Calculated properties

According to DFT (r2SCAN), BaLa₄Ti₄O₁₅ [P3c1, trigonal] has a mean Bader atomic volume of barium of 20.7 Å3, a mean Bader atomic volume of lanthanum of 17.6 Å3, a mean Bader atomic volume of titanium of 6.9 Å3 and a mean Bader atomic volume of oxygen of 12.4 Å3.
At the DFT (r2SCAN) level, Ca2Rh2Sn [Immm] shows a mean Bader atomic volume of calcium of 14.2 Å3, a mean Bader atomic volume of rhodium of 27.5 Å3 and a mean Bader atomic volume of tin of 26.6 Å3.
At the r2SCAN+rVV10 level, Tl₂PdBr₃Cl [Amm2, orthorhombic] shows a mean Bader atomic volume of thallium of 30.4 Å3, a mean Bader atomic volume of palladium of 22.3 Å3, a mean Bader atomic volume of bromine of 33.9 Å3 and a mean Bader atomic volume of chlorine of 28.5 Å3.
At the DFT (r2SCAN) level, Ba₂Au₃Si [Pmm2, orthorhombic] shows a mean Bader atomic volume of barium of 26.8 Å3, a mean Bader atomic volume of gold of 30.3 Å3 and a mean Bader atomic volume of silicon of 22.7 Å3.
At the DFT (r2SCAN) level, La₂GdMg₃Rh₂Pt [Amm2, orthorhombic] shows a mean Bader atomic volume of lanthanum of 23.3 Å3, a mean Bader atomic volume of gadolinium of 19.6 Å3, a mean Bader atomic volume of magnesium of 7.8 Å3, a mean Bader atomic volume of rhodium of 34.1 Å3 and a mean Bader atomic volume of platinum of 42.5 Å3.
At the DFT (r2SCAN) level, MgCo₃Ru₃P₄ [P6̄m2, hexagonal] shows a mean Bader atomic volume of magnesium of 5.4 Å3, a mean Bader atomic volume of cobalt of 9.7 Å3, a mean Bader atomic volume of ruthenium of 15.9 Å3 and a mean Bader atomic volume of phosphorus of 13.7 Å3.
According to DFT (r2SCAN), La2ScP3 [P-3m1] has a mean Bader atomic volume of lanthanum of 21.8 Å3, a mean Bader atomic volume of scandium of 11.6 Å3 and a mean Bader atomic volume of phosphorus of 31.1 Å3.
At the r2SCAN+rVV10 level, K₂NaP [P6₃/mmc, hexagonal] shows a mean Bader atomic volume of potassium of 24.1 Å3, a mean Bader atomic volume of sodium of 13.1 Å3 and a mean Bader atomic volume of phosphorus of 57.8 Å3.